Simulation summary

r²SCAN+rVV10 run on (010)-oriented Ag2ZnSnTeS3 surface (#8) finished: surface energy = 0.6 J/m2
r²SCAN run on MgCdSb2 (P212121), (102) surface (remark: perhaps lowered by a distortion) finished: surface energy = 0.5 J/m2
r²SCAN run on (103)-oriented CaPrCo4P4 surface (#123) finished: surface energy = 1.1 J/m2
r²SCAN+rVV10 run on In4Sb3P (Pmm2), (110) surface finished: surface energy = 0.7 J/m2
r²SCAN run on (0001)-oriented molybdenum disilicide surface (#180) finished: surface energy = 2.2 J/m2
r²SCAN run on (2-1-14)-oriented ZnSc8Ti9N18 surface (#162) finished: surface energy = 1.4 J/m2
r²SCAN run on (110)-oriented YRe2SiC surface (#63) finished: surface energy = 2.2 J/m2
r²SCAN run on (102)-oriented ZnGa2SnP4 surface (#121) finished: surface energy = 0.9 J/m2
r²SCAN run on BaY2ReIrH12 (R3m), (11-20) surface finished: surface energy = 0.5 J/m2
r²SCAN+rVV10 run on (102)-oriented chalcopyrite TlAgTe2 surface finished: surface energy = 0.4 J/m2
r²SCAN run on (102)-oriented ZnBeSe2 surface (#122) finished: surface energy = 0.5 J/m2
r²SCAN run on Pb2ThS4 (I-42d), (101) surface finished: surface energy = 0.3 J/m2
r²SCAN+U run on MnRh2O4 (Pnma), (201) surface (remark: may be polar) finished: surface energy = 1.6 J/m2
r²SCAN run on (111)-oriented LiTl2CoF6 surface (#225) finished: surface energy = 0.2 J/m2
r²SCAN run on (210)-oriented spinel CuCr2Te4 surface finished: surface energy = 0.6 J/m2
r²SCAN+rVV10 run on (100)-oriented dysprosium disulfide surface (#14), same facet, different termination finished: surface energy = 0.9 J/m2